* PtNiTa$_{10}$ (C2/m): EAM (force field) (remark: doubtful: the cell and its end members may not have kept one structure) mixing enthalpy with respect to Cmmm Ta$_5$Pt and Cmmm Ta$_5$Ni 1.268 meV/atom